| Compound | Case | Method | Remark | Result |
|---|---|---|---|---|
| Gd,Sc-codoped polar orthorhombic (Pca2_1) ZrO₂ with Gd on 3.12% and Sc on 3.12% of the cation sites and compensating vacancies on 1.56% of the O sites | stress-free, one quasi-random Zr30GdScO63 cell, lowest unconstrained path found for polarization reversal in 32 formula units | HSE06 on r2SCAN+rVV10 geometries | not checked against measurements | energy barrier for polarization reversal 27.9 meV per formula unit |
| Pca2_1 Hf₀.₅Zr₀.₅O₂:Si with 3.12% Si on the cation sublattice and 1.56% uncompensated O vacancies on the O sublattice | stress-free, one quasi-random Zr16Hf15SiO63 cell, uniform polarization reversal with oxygen crossing the cation planes, through Pbcm | DFT (PBEsol) | not checked against measurements | energy barrier for polarization reversal 141.8 meV per formula unit; total energy change on polarization reversal with the dopant configuration frozen 9.8 meV per formula unit; spontaneous polarisation along c, taken as half the switched charge 69.2 μC/cm² |
| polar orthorhombic (Pca21) Hf₀.₅Zr₀.₅O₂ with Ca on 3.12% of the cation sites and compensating vacancies on 1.56% of the O sites | (001) film at -1% biaxial strain, one quasi-random Zr16Hf15CaO63 cell, lowest unconstrained path found for polarization reversal in 32 formula units | DFT-LDA | not checked against measurements | energy barrier for polarization reversal 33.7 meV per formula unit |
| polar o-phase of HfO₂ (Pca2₁) | (001) film at -2% biaxial strain, uniform polarization reversal with oxygen crossing the cation planes, through Pbcm | DFT (PBEsol) | not checked against measurements | energy barrier for polarization reversal 168.0 meV per formula unit; spontaneous polarisation along c, taken as half the switched charge 66.7 μC/cm² |
| polar orthorhombic (Pca21) HfO2 with Gd on 12.5% of the cation sites and compensating vacancies on 3.12% of the O sites | stress-free, one quasi-random Hf28Gd4O62 cell, uniform polarization reversal with the polar and spacer layers swapping roles | r2SCAN meta-GGA | not checked against measurements | energy barrier for polarization reversal 50.0 meV per formula unit; total energy change on polarization reversal with the dopant configuration frozen 43.5 meV per formula unit; spontaneous polarisation along c, taken as half the switched charge 41.1 μC/cm² |
| polar orthorhombic (Pca21) HfO₂ with Ga on 18.8% of the cation sites and compensating vacancies on 4.69% of the O sites | stress-free, one quasi-random Hf26Ga6O61 cell, lowest unconstrained path found for polarization reversal in 32 formula units | DFT-LDA | not checked against measurements | energy barrier for polarization reversal 68.3 meV per formula unit |
| Al,Ta-codoped polar orthorhombic HfO₂ (Pca2₁) with 12.5% Al and 12.5% Ta on the cation sites | stress-free, one quasi-random Hf24Al4Ta4O64 cell, lowest unconstrained path found for polarization reversal in 32 formula units | HSE06 on r2SCAN+rVV10 geometries | not checked against measurements; the path passes a structure below both polar states | energy barrier for polarization reversal 11.5 meV per formula unit |
| polar orthorhombic (Pca21) Hf₀.₅Zr₀.₅O₂ with Y on 6.25% of the cation sites and compensating vacancies on 1.56% of the O sites | (111) film at -3% biaxial strain, one quasi-random Hf15Zr15Y2O63 cell, lowest unconstrained path found for polarization reversal in 32 formula units | r2SCAN+rVV10 | not checked against measurements; the path passes a structure below both polar states; the saddle is unconfirmed | energy barrier for polarization reversal 24.2 meV per formula unit |